Calculated properties

- La$_{3}$SnC (Pm$\bar{3}$m): r2SCAN net magnetic moment μ 0.00 μB/atom
- HfBe$_{8}$Sn$_{7}$As$_{16}$ (I$\bar{4}$): r2SCANh net magnetic moment μ 0.00 μB/atom
- NaNbN$_{2}$ (R$\bar{3}$m): r2SCANh net magnetic moment μ 0.00 μB/atom
- Li3SbS4 (Pmn21): HSE06 net magnetic moment μ 0.00 μB/atom
- Ba2Sc2O5 (Pbam): HSE06 net magnetic moment μ 0.00 μB/atom
- Zr2TcIn (P4/mmm): r2SCAN+rVV10 net magnetic moment μ 0.00 μB/atom
- TiGeSi (C2/c): LDA net magnetic moment μ 0.00 μB/atom
- Sr$_{5}$Ga$_{2}$As$_{6}$ (Pbam): r2SCAN net magnetic moment μ 0.00 μB/atom